Computed values

When H(i) diffusion in MoN in Pnma (over-barrier hopping only, direction not stated) is calculated with r²SCAN + harmonic transition-state theory (remark: not checked against measurements; most of the impurity would be trapped at vacancies, so a measured diffusivity would be lower), the diffusion isotope effect D_D/D_H (T = 100 °C) is 1.02, the diffusion isotope effect D_D/D_H (T = 400 °C) is 0.87 and the diffusion isotope effect D_D/D_H (T = 800 °C) is 0.78.
We ran r²SCAN + harmonic transition-state theory on H migration by the interstitial mechanism in W2C in P-31m (no tunneling, direction unspecified) (remark: not checked against measurements; most of the impurity would be trapped at vacancies, so a measured diffusivity would be lower; reaching this path from the most stable site may cost more) and found that its diffusion isotope effect D_D/D_H (T = 100 °C) is 1.56, its diffusion isotope effect D_D/D_H (T = 400 °C) is 0.97 and its diffusion isotope effect D_D/D_H (T = 800 °C) is 0.81.
When H(i) diffusion in Al in Fm-3m (over-barrier hopping only) is calculated with r²SCAN + harmonic transition-state theory (remark: this method missed its lab check on activation energies), the diffusion isotope effect D_D/D_H (T = 100 °C) is 0.72, the diffusion isotope effect D_D/D_H (T = 400 °C) is 0.74 and the diffusion isotope effect D_D/D_H (T = 800 °C) is 0.73.